Formula & Theory & Interfacial distance [angstrom] \\
\hline
Tl(0001) deposited on Ta2O5(100) & r²SCAN+rVV10 & 2.60 \\
Cu3Au(111) deposited on SnO2(100) & r²SCAN+rVV10 & 1.69 \\
Hf(0001) deposited on YOF(0001) & r²SCAN+rVV10 & 1.21 \\
Ni(001) deposited on polar orthorhombic hafnia-type ZrO2(100) & r²SCAN+rVV10 & 1.52 \\
Cu(001) deposited on AlN(10−10) & r²SCAN+rVV10 & 2.06 \\
Pd(111) deposited on HfGeO4(001) & r²SCAN+rVV10 & 1.98 \\
Rh(111) deposited on Y2Si2O7(111) & r²SCAN+rVV10 & 2.09 \\
TiN(001) deposited on LiNbO3(11−20) & r²SCAN+rVV10 & 1.92 \\
Ag(001) on SiC(10−10) (4H structure) & r²SCAN+rVV10 & 1.80 \\
Bi(0001) on CaO(110) (rock salt structure) & r²SCAN+rVV10 & 2.32 \\
Fe(110) on YTaO4(010) (M′-fergusonite structure) & r²SCAN+rVV10 & 1.73 \\
Ti(0001) deposited on 4H-type SiC(11−20) & r²SCAN+rVV10 & 1.73 \\
Tl(0001) on BaWO4(101) (scheelite structure) & r²SCAN+rVV10 & 2.92 \\
W(110) deposited on LiYF4(112) & r²SCAN+rVV10 & 2.04 \\
NiAl(110) deposited on Ca-ended CaTiO3(010) & r²SCAN+rVV10 & 2.44 \\
Re(0001) deposited on AlN(11−20) & r²SCAN+rVV10 & 2.13 \\
RuAl(110) on YF3(111) (β-YF3 structure) & r²SCAN+rVV10 & 1.93 \\
Ru(0001) deposited on Nb2O5(100) & r²SCAN+rVV10 & 1.53 \\
Ir(001) deposited on CaMoO4(001) & r²SCAN+rVV10 & 1.56 \\
Os(0001) deposited on Si2N2O(110) & r²SCAN+rVV10 & 1.88 \\
Na(110) deposited on Sr-ended SrZrO3(101) & r²SCAN+rVV10 & 2.69 \\
Zn(0001) deposited on CaCO3(10−14) & r²SCAN+rVV10 & 2.50 \\
Nb(110) deposited on YAlO3(100) & r²SCAN+rVV10 & 1.59 \\
TiAl(101) deposited on Sr-ended SrHfO3(010) & r²SCAN+rVV10 & 2.34 \\
Bi(0001) deposited on CaMoO4(112) & r²SCAN+rVV10 & 1.99 \\
Os(0001) deposited on baddeleyite-type HfO2(−111) & r²SCAN+rVV10 & 1.59 \\
W(110) on NaTaO3(001) (orthorhombic perovskite structure) & r²SCAN+rVV10 & 1.38 \\
TiAl(101) deposited on LiGaO2(010) & r²SCAN+rVV10 & 1.99 \\
Ni(111) deposited on RhSi(001) & r²SCAN+rVV10 & 1.90 \\
NiAl(110) deposited on SrF2(111) & r²SCAN+rVV10 & 2.17 \\
Al(001) deposited on TiB(210) & r²SCAN+rVV10 & 1.69 \\
Pt(001) deposited on InTaO4(010) & r²SCAN+rVV10 & 2.04 \\